Task: estimate the r²SCAN result for interstitial hydrogen in amorphous indium silicon oxide (In:Si = 14:1) (152-atom model no. 5) (remark: a learned potential made the glass; not checked against measurements).
Answer: mean energy over all O sites, relative to the most stable form found (charge +1) 0.98 eV and standard deviation of the energy over all O sites (charge +1) 0.43 eV

Task: estimate the r²SCAN result for interstitial hydrogen in amorphous indium tin oxide (In:Sn = 9:1) (153-atom model no. 1) (remark: a learned potential made the glass; not checked against measurements).
Answer: mean energy over all O sites, relative to the most stable form found (charge +1) 0.86 eV and standard deviation of the energy over all O sites (charge +1) 0.38 eV

Q: What does r²SCAN give for interstitial hydrogen in amorphous indium germanium oxide (In:Ge = 5:1) (155-atom model no. 3) (remark: a learned potential made the glass; not checked against measurements)?
A: The mean energy over all O sites, relative to the most stable form found (charge +1) is 0.72 eV and the standard deviation of the energy over all O sites (charge +1) is 0.34 eV.

Task: estimate the r²SCAN result for H at an interstitial site in amorphous In-Sn-Zn oxide (In:Sn:Zn = 3:1:2 at. ratio) (145-atom model no. 3) (remark: a learned potential made the glass; not checked against measurements).
Answer: mean energy over all O sites, relative to the most stable form found (charge +1) 0.77 eV and standard deviation of the energy over all O sites (charge +1) 0.35 eV